{"compound": "a parallel bilayer of BN with its upper layer shifted 1/6 of the cell's long diagonal from Ab Ab stacking", "system": "at -1% biaxial strain, sites lettered from the bottom, anions in capitals, Ab Bc is at 1/3", "method": "r2SCAN+rVV10", "remark": "not checked against measurements", "energy relative to Ab Bc stacking [meV per unit cell]": 14.93, "perpendicular distance between facing atomic planes of neighbouring layers [Å]": 3.430, "electrostatic potential jump from the vacuum below to the vacuum above [mV]": 26.0}